Computed values

Task: estimate the r²SCAN+rVV10 result for polar orthorhombic (Pca21) Hf0.5Zr0.5O2 with Sn on 6.25% of the cation sites (clamped to the polar phase's (111) plane at -2% biaxial strain, in its own lowest orientation, one quasi-random Hf15Zr15Sn2O64 cell).
Answer: effective coordination number of tin 6.7, d_mean(Sn), bond length 2.109 Å, effective coordination number of hafnium 6.8, d_mean(Hf), bond length 2.118 Å, effective coordination number of zirconium 6.8 and d_mean(Zr), bond length 2.132 Å